Within MACE-MPA-0 (machine-learned potential), a substitutional selenium impurity at the sulfur site (site 1 of 4) in WMo2SnS8 (P-6m2) (1 in 24) (remark: doubtful: it includes the strain energy of another functional's geometry) is found to have a ΔE_sub of 0.36 eV.